Computed values

SCAN gives MgSc₃Cu₂ (#123) (with the lattice vectors of MgSc₃Ru₂) a calculated E_gap of 0.00 eV.

DFT-PBEsol predicts that BaCdBiH (#156) has a calculated E_gap of 0.45 eV.

hybrid DFT (HSE06) gives Hf₄SbC₂As (#187) a calculated E_gap of 0.00 eV.

HSE06+D3(BJ) gives Sc4Se3SCl4 (Fmm2) (-2% biaxial strain in the (001) plane) a calculated E_gap of 2.14 eV.

hybrid DFT (HSE06) predicts that 2H-VSe₂ has a calculated E_gap of 0.63 eV.

DFT (r2SCAN) predicts that Mg₂AgInSe₄ (#121) (+0.75% isotropic strain within the (100) plane) has a calculated E_gap of 1.65 eV.

HISS+SOC gives ZrS₃ (#11) (ε_[010] = -3%, uniaxial) a calculated E_gap of 2.01 eV. When unstrained ZrS3 (ZrSe3 type, P21/m) is measured, the optical gap is 2.2 eV (optical absorption).

r²SCAN+D3(BJ) gives Cs₂NaAlH₆ (#225) a calculated E_gap of 2.82 eV.

hybrid DFT (HSE06) predicts that WRu₄Al₃ (#47) has a calculated E_gap of 0.00 eV.

SG4 gives Ta₂NbCN₂ (#8) a calculated E_gap of 0.00 eV.

HSEsol gives CoCuAg8 (Cmmm) (on the lattice of CoCuPt8) a calculated E_gap of 0.00 eV.

SG4 predicts that ScBiAl2O6 (R3) has a calculated E_gap of 2.90 eV.

DFT-PBEsol gives Cs₂VI₃F (#71) (ε_[010] = +3%, uniaxial) a calculated E_gap of 0.00 eV.

rVV10 gives 1T-HfSe₂ (#164) a calculated E_gap of 0.42 eV. As measured, it has a band gap of 1.13 eV (CdI2 type, indirect, optical absorption).

HSEsol gives ordered Sc₀.₈₇₅In₀.₁₂₅N (#139) a calculated E_gap of 1.10 eV.

rev-vdW-DF2 predicts that WSn3S3Se5 (P3m1) has a calculated E_gap of 0.00 eV.